Simulation summary

The 13 non-hydroxyl O atoms (those within 4 Å of the defect) at interstitial H (charge +1; as a hydroxyl; nearest metals Zn at 2.4 Å, Zn at 2.5 Å, Zn at 2.5 Å, In at 2.6 Å and In at 2.7 Å) in amorphous In-Ga-Zn oxide (In:Ga:Zn = 5:1:3) was studied in DFT (r2SCAN) (remark: not checked against measurements; a learned potential made the glass; the structure isn't a minimum in HSE06; includes a lasting rearrangement of the glass; without the cell's charged background, about 0.2 eV higher per unit of positive charge), where its average defect-induced change in the initial-state O 1s binding energy of the same atoms equals -0.02 eV.